Simulation summary

With mTASK, we obtain for the (100) surface of AgTaO₃ (P4/mbm) (slab thickness = 5.5 Å) an EA of 1.5 eV. With r²SCAN+D3(BJ)-ATM, we obtain for the (100) surface of ZnSeF (C2) (slab thickness = 17.0 Å) an EA of 4.3 eV. Calculations on the (001) surface of BaSiSe₃ (C2/m) (slab thickness = 10.7 Å) with rev-vdW-DF2 yield an EA of 2.9 eV. With WC, we obtain for the (101) surface of Mg₂GeSe₄ (I4̄2m) (slab thickness = 15.7 Å) an EA of 4.2 eV. With HSE06, we obtain for a (11-20) film of MgCuAs (about 8 Å thick (on the ordered crystal's own axes)) (remark: doubtful: this k-mesh is coarse for a metal) an EA of 4.0 eV. With r2SCAN, we obtain for a neutral Sn vacancy in a sheet of PdSnSe₄ (36-atom simulation cell) an EA of 5.2 eV. With TASK, we obtain for a thin film exposing the (110) face of RaTe (thickness ≈ 13 Å) an EA of 0.9 eV. Calculations on the (100) surface of Cd₄SnSe₅ (I4/mmm) (slab thickness = 4.0 Å) with r²SCAN+rVV10 yield an EA of 3.9 eV. With LDA, we obtain for a P-on-Se substitution (site 2 of 2) in a sheet of ordered MoS₀.₅SeTe₀.₅ (substitution level 1/12) (remark: doubtful) an EA of 4.8 eV. With HLE16, we obtain for a sheet of TaOI2 an EA of 5.7 eV. With HSEsol, we obtain for the (100) surface of NaCaClBr2 (Cmcm) (8.2 Å film) an EA of 2.3 eV. With HSE06, we obtain for the (010) surface of Sc₂S₃ (Fddd) (slab thickness = 5.1 Å) an EA of 3.6 eV.